YCoRuP2 in I-4m2 by r²SCAN -> free-carrier plasma energy without interband screening 3.96 eV, lowest principal unscreened plasma frequency 3.41 eV, first (lowest) plasmon energy 19.63 eV, total solar absorptance of an opaque surface 46 %, visible light transmission (VLT) through a 10 nm film 25 %, spectral width of the hyperbolic regime 0.00 eV
Co3 W1 in I4/mmm by r²SCAN -> volume dependence of the magnetic moment, ∂ln m/∂ln V 1.72, incompressibility K 277 GPa
Au1 Ca1 Sr1 in Pnma by r²SCAN -> optical reflectivity R at 450 nm 65 %, optical reflectivity R at 550 nm 69 %, optical reflectivity R at 633 nm 69 %, optical reflectivity R at 650 nm 69 %
CaTiPd6 in P4/mmm by r²SCAN -> interband ε2 at 3 eV 20, interband ε2 at 5 eV 6.8